Simulation summary

formula	space group	case	functional	remark	¹³⁷Ba nuclear quadrupole coupling constant [MHz]	asymmetry parameter η	net spin within the atom's Voronoi cell [electrons]	integrated s spin density inside the atomic PAW sphere [electrons]	net p-electron spin within the atom's projector augmented-wave sphere [electrons]	integrated d spin density inside the atomic PAW sphere [electrons]
monoclinic HfO$_{2}$	P2$_{1}$/c	(Ba$_{Hf}$ + Nb$_{Hf}$) complex, charge 0, spin 1/2, about C1 symmetry, nucleus: Ba with 8 O at 2.41 to 3.27 Å, part of the defect, 4.42 Å from the atom with the most spin	HSE06	this charge is never the stable one	-115	0.62	0.022	0.002	0.015	0.008